{"compound": "Sr3TiNb4O15", "space_group": "Pc, #7", "method": "r2SCAN shifted to the HSE06 gap", "onset of direct absorption at 1 per μm [eV]": 4.37, "calculated onset above band gap [eV]": 0.71, "onset of direct absorption at 10 per μm [eV]": 4.72, "direct absorption at 589 nm [per μm]": 0.00, "efficiency of an ideal solar cell 0.5 μm thick by direct absorption [%]": 0.0}
{"compound": "Hf2Pt2GaBi", "space_group": "I-42d", "method": "r2SCAN", "gap slope with pressure [meV/GPa]": 11.6, "calculated gap slope with log volume [eV]": -1.65, "calculated least direct gap slope with log volume [eV]": -1.65, "hydrostatic bulk modulus [GPa]": 142}
{"compound": "BaCrPuN4", "space_group": "P-1, #2", "method": "r2SCAN shifted to the HSE06 gap", "refractive index at 589 nm (nearly perpendicular to the ab plane)": 2.67, "refractive index at 589 nm (nearly perpendicular to the bc plane)": 3.14, "refractive index at 589 nm (at 8° from b)": 3.57}
{"compound": "WRh2Cu", "space_group": "Pmmn, #59", "method": "r2SCAN", "wavelength (dip in reflectance) [nm]": 740, "reflectance (dip in reflectance) [%]": 57}
{"compound": "La5Mo2O12", "space_group": "P1, #1", "method": "HSE06", "sizes of the largest moments within atomic spheres (Mo) [μB]": 0.97}
{"compound": "Sc3Pd4Sn4", "space_group": "Immm, #71", "method": "r2SCAN", "colour CIELAB (L*)": 77, "colour CIELAB (a*)": -1, "colour CIELAB (b*)": 4, "colour CIELAB (C*)": 4}
{"compound": "LaMnInSe3", "space_group": "Cmcm, #63", "method": "r2SCAN+rVV10", "band centre from the valence band top (filled shells, In 5s) [eV]": -2.94, "electrons per atom (filled shells, In 5p)": 1.0, "electrons per atom (filled shells, Se 4p)": 4.7, "band centre from the valence band top (filled shells, Se 4p) [eV]": -2.37}
{"compound": "NiIrZn2", "space_group": "Fm-3m, #225", "method": "r2SCAN", "elastic constant (C11) [GPa]": 243, "elastic constant (C12) [GPa]": 178, "elastic constant (C44) [GPa]": 114}
{"compound": "La3N2S", "space_group": "P-3m1", "method": "r2SCAN", "elastic constant (C11) [GPa]": 180, "elastic constant (C12) [GPa]": 74.6, "elastic constant (C13) [GPa]": 74.7, "elastic constant (C33) [GPa]": 185, "elastic constant (C44) [GPa]": 66.4, "elastic constant (C14) [GPa]": 9.4}
{"compound": "Th2AuSi3", "space_group": "P-6m2, #187", "method": "r2SCAN", "electrons per atom (filled shells, Th 6d)": 2.9, "band centre from the Fermi level (filled shells, Th 6d) [eV]": -2.89, "electrons per atom (filled shells, Th 5f)": 0.5, "band centre from the Fermi level (filled shells, Th 5f) [eV]": -1.97, "electrons per atom (filled shells, Au 5d)": 9.4, "band centre from the Fermi level (filled shells, Au 5d) [eV]": -6.03}
{"compound": "Co3Ga4", "space_group": "C2/m, #12", "method": "r2SCAN", "states at the Fermi level per eV per atom of its element (Co 3d)": 0.35, "states at the Fermi level per eV per atom of its element (Ga 4s)": 0.021, "states at the Fermi level per eV per atom of its element (Ga 4p)": 0.11}
{"compound": "Ca2Ag3InSn4", "space_group": "P-4m2", "method": "r2SCAN", "electrons per atom (filled shells, Ag 4d)": 9.8, "band centre from the Fermi level (filled shells, Ag 4d) [eV]": -5.39, "electrons per atom (filled shells, In 5s)": 1.1, "band centre from the Fermi level (filled shells, In 5s) [eV]": -6.47, "electrons per atom (filled shells, In 5p)": 2.2, "band centre from the Fermi level (filled shells, In 5p) [eV]": -3.98}
{"compound": "CaAg10Al2", "space_group": "Fmmm, #69", "method": "r2SCAN", "formation energy [eV per atom]": -0.1}
{"compound": "Sn2AsSe", "space_group": "I4_1/amd, #141", "method": "r2SCAN+rVV10", "reflectance (450 nm) [%]": 68, "reflectance (550 nm) [%]": 66, "reflectance (633 nm) [%]": 61, "reflectance (650 nm) [%]": 61}
{"compound": "K2BaCd2H8", "space_group": "R-3m, #166", "method": "r2SCAN", "electron mass (in the ab plane) [m_e]": 0.61, "electron mass (along c) [m_e]": 5.1}
{"compound": "ZrSnSb", "space_group": "Fddd, #70", "method": "r2SCAN", "resistivity times mean free path along worst axis [×10⁻¹⁶ Ω m²]": 36.6}
{"compound": "Ba2LaVO6", "space_group": "Fm-3m, #225", "method": "r2SCAN", "electrons per atom (filled shells, Ba 5p)": 5.9, "band centre from the valence band top (filled shells, Ba 5p) [eV]": -11.16, "electrons per atom (filled shells, La 5d)": 1.4, "band centre from the valence band top (filled shells, La 5d) [eV]": -2.43, "electrons per atom (filled shells, La 4f)": 0.3, "band centre from the valence band top (filled shells, La 4f) [eV]": -1.36}
{"compound": "YScMn2Si2", "space_group": "P4mm", "method": "r2SCAN", "absorption of a small sphere in water (400 to 700 nm) [μm²/μm³]": 16, "absorption of a small sphere in water (700 to 1350 nm) [μm²/μm³]": 4.7}
{"compound": "Mg2GaTaN4", "space_group": "Pmn2_1, #31", "method": "r2SCAN", "hole mass (along c) [m_e]": 1.7, "hole mass (along a) [m_e]": 1.9, "hole mass (along b) [m_e]": 2.6}
{"compound": "Mg4TiPd5", "space_group": "P4/mmm, #123", "method": "r2SCAN", "volume [Å³ per atom]": 16}
{"compound": "Bi7Ru3O18", "space_group": "Cm, #8", "method": "r2SCAN shifted to the HSE06 gap", "calculated onset above band gap [eV]": 0.32, "onset of direct absorption at 10 per μm [eV]": 1.88, "direct absorption at 589 nm [per μm]": 23, "efficiency of an ideal solar cell 0.5 μm thick by direct absorption [%]": 23.4}
{"compound": "LaIrAuGa2", "space_group": "P4/nmm", "method": "r2SCAN", "colour CIELAB (L*)": 80, "colour CIELAB (a*)": 1, "colour CIELAB (b*)": 4, "colour CIELAB (C*)": 4}
{"compound": "Ba2Ag4BiAs3", "space_group": "P-4m2, #115", "method": "r2SCAN+rVV10", "shear modulus [GPa]": 22.9, "Young's modulus [GPa]": 61.5, "Poisson ratio": 0.34, "density [g/cm³]": 7.77, "hydrostatic bulk modulus [GPa]": 64.7, "universal anisotropy index": 0.02}
{"compound": "GeNbTe", "space_group": "P4/nmm, #129", "method": "r2SCAN+rVV10", "resistivity times mean free path along worst axis [×10⁻¹⁶ Ω m²]": 85.3}